Calculated properties

Q: What does rev-vdW-DF2 give for an ordered monolayer of the aminosilane C8H21NSi (O-H* + R-SiMe2(NMe2) → O-SiMe2R* + HNMe2, R = butyl) on hydroxylated alpha-Al2O3(1-102), 4.1 terminal OH nm⁻² and 4.1 bridging OH nm⁻² (remark: this kind of calculation missed its lab check)?
A: The packing density with the lowest energy per molecule (out of 2.05 and 2.74) is 2.05 molecules/nm².

Q: What does r2SCAN ΔSCF on r2SCAN+rVV10 geometries give for a C atom (in CH3; bonded to 3 H, and to Si of the surface) of reacted AlMe3 (split into C2H6AlCl (with Cl from the slab, with no bond to the surface) and CH3 (on Si)) on Cl-terminated α-cristobalite SiO2(101) (4.9 Cl/nm²) (θ = 0.61 nm⁻²) (remark: its lab check passed, but had no case like this; other products may be lower)?
A: The core-level C 1s binding energy (from the vacuum level of the adsorbate-free surface, calibrated to one measured line) is 289.68 eV.

Q: What does DFT (PBEsol) give for the band of the bend of OH bonded to two Zn (mixed with the bend of OH bonded to Ga; the higher in wavenumber of 2 such; one mode per cell) at the reacting site before the step O-H* + O-SiH2(NEt2)* → (O)2SiH2* + HNEt2 (earlier: SiH2(NEt2)2 binds at O-H and loses NEt2 as HNEt2) on a-InGaZnO4 surface at a coverage of 6.9 OH/nm² (lateral cell size 1.2 nm²) (remark: not checked against measurements; one small patch, and a learned potential made the glass)?
A: The infrared intensity (per cell, field normal to the surface) is 2.3 km/mol.

Task: estimate the HISS result for hydrogen interstitial near the heterointerface of an amorphous Al2O3 film on amorphous SiO2 (3.0 Å from interface 1 in a-Al2O3, bonded to 1 O for q = +1 and to 2 Al for q = -1) (remark: one site in one model; a metastable level in HSE06; includes a wider rearrangement of the stack; the H stays a proton, with its electrons on the stack's own atoms; its depth differs with its charge; the same calculation in HSE06 missed its lab check).
Answer: transition level above valence band of amorphous Al2O3 (+1/0) 5.38 eV

Q: What does transition-state theory on RPBE with r2SCAN+rVV10's prefactor give for a single Mg adatom on Au(100) (remark: the same calculation in r2SCAN+rVV10 missed its lab check on barriers; the prefactor is assumed, and may be tenfold off; only a scale, as the barrier is under 3 kT)?
A: The rate per path of exchange with a surface atom (250 °C) is 4.7e+11 s⁻¹ and the rate per path of exchange with a surface atom (400 °C) is 8.3e+11 s⁻¹.

Q: What does rev-vdW-DF2 give for the transition state for diffusion of F into the Si-terminated NiSi2(111) surface (the most weakly bound atom of an adsorbed layer of 5.9 F atoms/nm² (3 per cell), with the others left on the surface, between its most stable site on the surface and that up to 2.58 Å deep) (remark: a whole plane shifted sideways, so it may depend on the slab's size; the saddle leads to a state with another adatom moved)?
A: The height of F above the clean surface's top atoms is -1.55 Å, the distance from F to the nearest Si is 1.74 Å, the distance from F to the nearest other F of the layer is 4.07 Å and the Bader charge of F is -0.93 e.

Q: What does LAK with a full core hole on r2SCAN geometries give for an O atom (neighbours Ga at 1.88 Å (which has 4 O), In at 2.14 Å (6 O), In at 2.23 Å (5 O), Ga at 2.24 Å (5 O)) in amorphous indium gallium zinc oxide with an atomic ratio of In:Ga:Zn = 3:2:1 (defect-free quenched configuration #2, spectral broadening 1 eV, measured ZnO peak used as the energy calibration standard) (remark: not checked against measurements; a learned potential made the glass)?
A: The peak cross-section of the O K-edge absorption (1st of 3 peaks) is 1.24 Mb, the peak cross-section of the O K-edge absorption (2nd of 3 peaks) is 0.76 Mb and the peak cross-section of the O K-edge absorption (3rd of 3 peaks) is 0.44 Mb.

Task: estimate the r2SCAN meta-GGA result for a Ga atom (neighbours O at 1.83, 1.89, 1.91, 1.92 and 2.11 Å; nearest metal Ga at 2.71 Å; 4.63 Å from the defect) at an O vacancy (charge +1; the missing O was bonded to 2 Ga and 1 Zn; nearest metals Zn at 1.4 Å, Ga at 2.1 Å, Ga at 2.5 Å, Ga at 2.7 Å and Ga at 3.3 Å) in amorphous Ga-Zn oxide (Ga:Zn = 1:2) (remark: a learned potential made the glass; this form is never the stable one in HSE06).
Answer: net s spin on the atom (in its PAW sphere) 0.002 electrons, net p spin on the atom (in its PAW sphere) 0.000 electrons and net d spin on the atom (in its PAW sphere) 0.001 electrons